dissociation of adsorbed SiH3CH3 into adsorbed SiH2CH3 and H on the Br-covered, Si-terminated Mo3Si(110) surface (7.4 Br nm⁻²), 1.35 nm² cell; r2SCAN+rVV10//rev-vdW-DF2 (remark: not checked against measurements); energy change of the surface reaction, each species adsorbed on its own 0.18 eV
amorphous Si30B8O72 (borosilicate glass, 4 B : 15 Si), reaction Si-O + HCl → Si-Cl + H-O of one molecule with one Si-O bond, at one 1.62 Å bond picked as typical, with the attacked Si bonded to 4 O, and the leaving O to 2 Si at an angle of 151° to the bond; rev-vdW-DF2 on r2SCAN+rVV10 geometries (remark: the same calculation in r2SCAN+rVV10 missed its lab check on reaction energies; the glass is a bond-switching model); net reaction energy E_rxn (reference: molecule in vacuum and empty glass matrix, negative values favorable) 1.12 eV
the reaction AlH(CH3)2Cl* → AlH(CH3)Cl* + CH3* on Al-terminated Ni2Al3(10-11); rev-vdW-DF2 (remark: this method puts whole depositions too far uphill); energy change of the surface reaction, each species adsorbed on its own -0.55 eV
bare h-La2O3(0001) slab, ligand transfer O* + Hhfac → O-H* + hfac*, which hands hfac to a top La atom (originally bonded to 6 O), 1.20 nm² cell; ωB97M-V//r2SCAN+rVV10 (remark: not checked against measurements); reaction energy relative to the separated reactants -2.39 eV
decomposition of chemisorbed or physisorbed AlCl3 to surface-bound AlCl2 and Cl on Al/Ru-terminated RuAl(110); r2SCAN+rVV10//rev-vdW-DF2 (remark: this method puts whole depositions too far uphill; the slab's lower magnetic state isn't used); energy change of the surface reaction, each species adsorbed on its own 0.04 eV
amorphous Al2SiO5, reaction Al-O + HBr → Al-Br + H-O of one molecule with one Al-O bond, at one 2.09 Å bond picked for a low transition state, with the attacked Al bonded to 5 O, and the leaving O to 1 Si and 2 Al at angles of 92° and 132° to the bond; r2SCAN on r2SCAN+rVV10 geometries (remark: the same calculation in r2SCAN+rVV10 missed its lab check on reaction energies; a learned potential made the glass; the search is unsure in glasses with a metal); net reaction energy E_rxn (reference: molecule in vacuum and empty glass matrix, negative values favorable) 0.07 eV
surface reaction Si2H6* → SiH3SiH2* + H* on the (110) face of CsCl-type RuSi with mixed Ru–Si termination and 2.1 preadsorbed C(CH2)3 per nm², 0.97 nm² cell, tmm: trimethylenemethane; rev-vdW-DF2 (remark: not checked against measurements; an adsorbate has partly split; it may split as it lands; a bond is so stretched that an adsorbate may be little more than its pieces); energy change of the surface reaction, each species adsorbed on its own -0.16 eV
Al(C2H5)3Cl* → Al(C2H5)3* + Cl* on the Al-terminated NiAl(100) surface; rev-vdW-DF2 (remark: this method puts whole depositions too far uphill); energy change of the surface reaction, each species adsorbed on its own -0.11 eV
silicon (100)-(2×1) with a single chlorine on each dimer atom, etch step Cl(g) → Cl (on its neighbour Si), with the surface's Si-Si parted (the first reaction of Cl• near the C-Si back bond of (*Si)2CCl2; once the site has reacted with 1 Cl2; C in place of the reacting Si atom), 1.18 nm² cell; RPBE//r2SCAN+rVV10 (remark: not checked against measurements; includes the strain of a crowded layer; the path was followed in a higher electronic state; without the halogen atom's spin-orbit coupling); reaction energy relative to the separated reactants -0.82 eV
bare InAs(110), etch step *AsH + HF(g) → F (on 1 In) + *AsH-H (HF splitting its H-F bond; once the site has reacted with 1 HF), 1.57 nm² cell; HSE06-D3(BJ)//r2SCAN+rVV10 (remark: not checked against measurements; the product is barely a minimum); product energy relative to the separated reactants 0.20 eV
AlClF2* dissociation to AlClF* + F* on the (110) face of Al-terminated D0₂₃ (ZrAl3-type) ZrAl3; optB88-vdW//rev-vdW-DF2 (remark: this method puts whole depositions too far uphill); energy change of the surface reaction, each species adsorbed on its own 0.30 eV
GaP(110) at zero adsorbate coverage, etch step (*P)2(*PCl)GaCl → the surface without it + GaCl(g) (GaCl leaving; once the site has reacted with 1 Cl2), 1.25 nm² cell; rev-vdW-DF2//r2SCAN+rVV10 (remark: not checked against measurements); overall reaction energy to the desorbed products 2.41 eV; energy to desorb the gaseous product 0.99 eV
otherwise H-covered diamond(111), reaction BH2* → BH* + H* (decomposition of an adsorbed fragment; the group's H moves to a surface C atom that is two bonds from its site) at two neighbouring top atoms (C-BH2 and bare C), 0.88 nm² cell; r2SCAN+rVV10 (remark: not checked against measurements); reaction energy (E_products − E_reactants) 0.12 eV
Au (111) surface, no adsorbates, etch step Cl2(g) → Cl (on 2 Au) + Cl (on 3 Au) (Cl2 breaking its Cl-Cl bond), 1.16 nm² cell; RPBE//r2SCAN+rVV10 (remark: not checked against measurements); reaction energy relative to the separated reactants -1.13 eV
the reaction cyclo[C(CH2CH3)(SiH3)CHCHCHCH]* → (EtCp)* + SiH3* on Ni/Si-terminated NiSi(010) (axes b < a < c); r2SCAN+rVV10//rev-vdW-DF2 (remark: not checked against measurements; a pose with a barely broken bond is lower); energy change of the surface reaction, each species adsorbed on its own -0.23 eV
GaN(10-10) clean surface, reaction H2O(g) → OH* + H* (dissociative adsorption; OH goes to the Ga atom and H to the N atom) at two top atoms that face each other across a trough (bare Ga and bare N), 1.32 nm² cell; rev-vdW-DF2//r2SCAN+rVV10 (remark: not checked against measurements); reaction energy from separated reactants to product -1.93 eV
adsorbed Al(CH3)Cl → adsorbed Al(CH3) + adsorbed Cl on θ-CuAl2(101) with Al/Cu termination; RPBE//rev-vdW-DF2 (remark: this method puts whole depositions too far uphill); energy change of the surface reaction, each species adsorbed on its own -0.06 eV
H-terminated Si0.5Ge0.5(100)-(2×1) with one H per dimer atom, etch step (*Si)SiH3 + *Ge-H → *Si-*Ge + SiH4(g) (SiH4 leaving, with a neighbour's H; once the site has reacted with 2 H2), at the Si that starts bonded to H at 1.48, H at 1.49, H at 1.49 and Si at 2.35 Å, whose 2.35 Å bond breaks, 1.22 nm² cell; HSE06-D3(BJ)//r2SCAN+rVV10 (remark: not checked against measurements; may include the relief of strain in an etched pit; one random arrangement of the alloy); energy change to the adsorbed products prior to desorption 1.84 eV
Mg-substituted bare GaN(10-10) (single Mg, nearest same-type top-layer site not bonded to the reaction site), reaction NH3(g) → NH2* + H* (dissociative adsorption; NH2 goes to the Ga atom and H to the N atom) at two bonded surface atoms (bare Ga and bare N), 1.32 nm² cell; r2SCAN+rVV10 (remark: not checked against measurements); reaction energy from separated reactants to product -2.39 eV
the reaction [CH3][N]1[SiH]2[N]([CH3])[C]12[CH3]* → [CH3][N]1[Si]2[N]([CH3])[C]12[CH3]* + H* on Co(0001); rev-vdW-DF2 (remark: not checked against measurements); energy change of the surface reaction, each species adsorbed on its own -0.24 eV
N2H4(ad) → 2 NH2(ad) on Ru(10-15) (NH precoverage: 8.9 nm⁻²), 1.35 nm² cell; RPBE//rev-vdW-DF2 (remark: not checked against measurements); energy change of the surface reaction, each species adsorbed on its own -2.12 eV
the reaction CH2C(O)CHCHCHCH* → CH2C(O)CHCHCHC* + H* on Pt(111); optB88-vdW//rev-vdW-DF2 (remark: not checked against measurements); energy change of the surface reaction, each species adsorbed on its own 0.27 eV
reaction Ir(C2H4)2(Cp)* → Ir(C2H4)2* + (Cp)* on Ir(100); optB88-vdW//rev-vdW-DF2 (remark: this method puts whole depositions too far uphill; a bond is so stretched that an adsorbate may be little more than its pieces); energy change of the surface reaction, each species adsorbed on its own -4.04 eV
InN (10-10) surface, otherwise clean, reaction CH3* → CH2* + H* (decomposition of an adsorbed fragment; the group's H moves to a surface N atom that is three or more bonds from its site, and its C atom bonds to a surface In atom that is two bonds from its site) at two bonded surface atoms (In-CH3 and N-H), 1.61 nm² cell; RPBE//r2SCAN+rVV10 (remark: not checked against measurements); E_rxn 0.25 eV; ΔEr (product at best site found) -0.74 eV
Al(CH3)3* + WBr5* → Al(CH3)3Br* + WBr4* on W(110); RPBE//rev-vdW-DF2 (remark: this method puts whole depositions too far uphill; a bond is so stretched that an adsorbate may be little more than its pieces); energy change of the surface reaction, each species adsorbed on its own -1.08 eV
(110)-oriented germanium in which every top surface atom carries one H atom, etch step (*Ge)(*GeH)2Ge(NH2) + HCl(g) → (*Ge)(*GeH)GeCl(NH2) + *GeH2 (HCl breaking the Ge-Ge chain bond), 1.36 nm² cell; RPBE//r2SCAN+rVV10 (remark: not checked against measurements); product energy relative to the separated reactants 1.48 eV
Rh(CH2CHCH2)(CO)* → Rh(CH2CHCH2)* + CO* on Rh(100); optB88-vdW//rev-vdW-DF2 (remark: this method puts whole depositions too far uphill); energy change of the surface reaction, each species adsorbed on its own -0.07 eV
splitting of SiFN(CH3)2* into N(CH3)2* + SiF* on the mixed cobalt/silicon-terminated CoSi2(110) surface; RPBE//rev-vdW-DF2 (remark: not checked against measurements; the surface itself rearranges); energy change of the surface reaction, each species adsorbed on its own -0.79 eV
Zn2SiO4 in the amorphous state, reaction Zn-O + HCl → Zn-Cl + H-O of one molecule with one Zn-O bond, lowest found in a search over such bonds; PBE0-D3(BJ) on r2SCAN+rVV10 geometries (remark: the same calculation in r2SCAN+rVV10 missed its lab check on reaction energies; a learned potential made the glass; the search is unsure in glasses with a metal; the attacked bond doesn't fully break); net reaction energy E_rxn (reference: molecule in vacuum and empty glass matrix, negative values favorable) -2.17 eV
LaAlO3 in the amorphous state, reaction La-O + CH3OH → La-OCH3 + H-O of one molecule with one La-O bond, at one 2.64 Å bond picked as typical, with the attacked La bonded to 7 O, and the leaving O to 2 Al and 1 La at angles of 92° and 113° to the bond; r2SCAN on r2SCAN+rVV10 geometries (remark: the same calculation in r2SCAN+rVV10 missed its lab check on reaction energies; a learned potential made the glass; other bonds change too; the search is unsure in glasses with a metal; the attacked bond doesn't fully break); net reaction energy E_rxn (reference: molecule in vacuum and empty glass matrix, negative values favorable) 2.57 eV
elementary step HCHO* → CH2* + O* on (CH3)3CN-covered Mo(110) with 2.9 preadsorbed (CH3)3CN per nm², 1.75 nm² cell; RPBE//rev-vdW-DF2 (remark: not checked against measurements); energy change of the surface reaction, each species adsorbed on its own -1.64 eV
bare InP(110), etch step (*F)(*P)(*PF)2InF2 → the surface without it + InF3(g) (InF3 leaving; once the site has reacted with 3 F2), 1.47 nm² cell; r2SCAN+rVV10 (remark: not checked against measurements; other bonds change too); overall reaction energy to the desorbed products 2.70 eV; energy to desorb the gaseous product 2.19 eV